Calculated properties

Ta3YO6 (space group P-62m), start: r²SCAN, carriers: both
functional: G₀W₀@r2SCAN
G0W0 hole effective mass along the heaviest direction: 1.04 m₀
assured hole density-of-states effective mass (G0W0): 0.75 m₀
G0W0 Fermi surface complexity factor for holes: 1.0
assured hole complexity factor (G0W0): 1.0